Computed values

Sr2SH2 (space group I4/mmm) was studied in PBEsol, where its G_VRH equals 23.73 GPa, its Hill Young's modulus EH equals 61.02 GPa, its elastic constant C11 equals 112.4 GPa, its elastic constant C12 equals 11.96 GPa and its elastic constant C13 equals 22.02 GPa. Sc3NiGa3Ge2 (space group P-62m) was studied in HSE06 (remark: without LO-TO splitting), where its maximum zone-center phonon frequency (no LO-TO splitting) equals 273 cm^-1. CaIn₂SiO₆ (space group Cc) was studied in r2SCAN (remark: doubtful), where its harmonic mean of the directional hole effective masses equals 2.457 m0. W₂ZrS₅Te (space group Cm) was studied in HSE06+D3, where its average of the 4 shortest interatomic distances from the Zr site equals 2.501 angstrom. Within r2SCAN, Cs₂PdS₂ (space group Immm) is found to have a mean atomic volume of 29.4 Å3/atom. Mn₂AlZn (space group P4/mmm) was studied in PBEsol, where its net magnetization equals 1.16 μB per atom. Within r2SCAN+D3(BJ), NbVSe₄ (space group Pm) is found to have a G_VRH of 26.38 GPa, a Hill Young's modulus EH of 65.69 GPa, a largest atomic spin magnetic moment of 1.417 μB and a Poisson's ratio (Hill) of 0.245. PbGe₄SiN₈ (space group I-4) (under uniaxial strain of +1.6% in the [001] direction) was studied in PET-OMat-S (machine-learned potential), where its mean atomic volume equals 12.3 Å3/atom. PbSnCdSe3 (space group P21/m) was studied in mBJ, where its harmonic mean of the directional hole effective masses equals 0.527 m0. Within B3LYP, KAu2P (space group I-42d) (-1.5% biaxial strain in the (001) plane) is found to have a calculated Eg of 1.78 eV. TiFe₂Al (space group P4/mmm) (biaxially strained by -0.75% in the (100) plane) was studied in PBEsol, where its net magnetization equals 0.13 μB per atom. Experiment gives unstrained TiFe2Al (phase not stated) a saturation moment per atom of 0.0275 μB (4.2 K). Ag₃InAl₂Se₆ (space group I2₁2₁2₁) was studied in HSE06, where its mean atomic volume equals 25.9 Å3/atom.